First-principles data

| compound | case | theory | remark | quadrupole coupling C_Q of ⁷¹Ga [MHz] |
|---|---|---|---|---|
| amorphous Ga-Zn oxide (Ga:Zn = 2:1) | Ga atom (bonded to 4 O; 3.41 Å from the defect) at interstitial H (charge -1; as H on metal; nearest metals Ga at 1.5 Å, Ga at 3.3 Å, Zn at 3.3 Å, Ga at 3.3 Å and Ga at 3.4 Å) | LAK on r²SCAN geometries | such values missed their lab check; a learned potential made the glass; usually not the lowest form at this charge; includes a lasting rearrangement of the glass; the sign means little, as η is near 1 | -21.5 |
| amorphous Ga2O3 | Ga atom (bonded to 4 O at 1.83 to 1.96 Å), defect-free, quenched sample 7 | r²SCAN with semicore states | such values missed their lab check; a learned potential made the glass | 25.6 |